OsYRa$_2$O$_6$ in Fm$\bar{3}$m, K replacing Ra (KRa), 1 of 8 replaced by PBEsol (remark: not the ground state; doubtful: the moment doesn't fit the electron count, so bands are partly filled on this k-mesh) -> density of states within about 0.4 eV of the Fermi level 0.344 states/eV per atom, spin polarisation near the Fermi level 41.43 %, net spin moment of the cell 9.819 μB, largest spin moment on one atom 1.189 μB